First-principles data

ωB97X-D3(BJ) predicts that the ligand-exchange pathway from TaH(CH3)2Cl2 + AlH3 to TaH2(CH3)Cl2 + AlH2(CH3) in the gas phase has a length of the reacting Ta–C bond in the first reactant of 2.13 angstrom, a Ta–C Mayer bond order in the first reactant (reacting bond) of 1.10, a Ta Hirshfeld charge (first reactant) of 0.63 e, a second reactant's reacting Al–H bond length of 1.59 angstrom, a Mayer's bond order for the reacting aluminum-hydrogen bond in the second-listed reactant of 0.95 and a Hirshfeld atomic charge q(Al) in the second reactant of 0.49 e.